Computed values

an O vacancy with added NH near the interface of amorphous SiO2 on amorphous InGaZnO4 (model 2), 2.3 Å into the amorphous InGaZnO4 from interface 1; HSE06 (remark: one site in one model; shallow levels aren't counted; the passivant doesn't stay bonded at the defect; the defect moves or rebonds away from this site; includes a wider rearrangement of the stack; a more oxidized form may be more stable); thermodynamically stable charge state with E$_F$ at the valence band maximum of amorphous InGaZnO$_4$ 6 e